Computed values

[DD-RSH-CAM] cubic strontium titanate (Pm-3m), Pb incorporated on the Ti sublattice (PbTi) (remark: this charge state isn't settled): closest lead–oxygen distance, charge state -2 = 2.28 Å, lead displacement from the lattice site in the -2 charge state = 0.21 Å